First-principles data

Task: estimate the PBE+D3(BJ) result for ReSTe [P-6m2, #187].
Answer: magnetization M 0.06 μB/atom